Computed values

- Si dangling bond (backed by three O) with added F near the interface of nitrided SiO2 on Si(001), 5.9 Å into the a-SiO$_{2}$ from interface 1: DFT-HSE06 (remark: one site in one model) net spin moment (charge state 0) 0.00 μB, length of the F atom's shortest bond, to Si (charge state 0) 1.576 Å, intrinsic atomic orbital (IAO) charge of the F atom (charge state 0) -0.54 e
- N-decorated O vacancy near the interface of amorphous HfO$_{2}$ on amorphous In$_{2}$O$_{3}$, 0.0 Å into the a-HfO$_{2}$ from interface 1: DFT-HSE06 (remark: one site in one model) net spin moment (charge state -1) 0.00 μB, length of the N atom's shortest bond, to Hf (charge state -1) 2.116 Å, intrinsic atomic orbital (IAO) charge of the N atom (charge state -1) -0.94 e